Calculated properties

r²SCAN+rVV10 predicts that MgHg3Te4 (space group I-42m) has a gap slope with pressure of 72.4 meV/GPa, a calculated gap slope with log volume of -3.03 eV, a calculated least direct gap slope with log volume of -3.03 eV and a hydrostatic bulk modulus of 41.9 GPa.
DFT-r2SCAN predicts that monoclinic Li5RhO4 (space group P2/m, No. 10) has a nearest neighbours (Li–O) of 1.84 Å and a nearest neighbours (Rh–O) of 2.10 Å.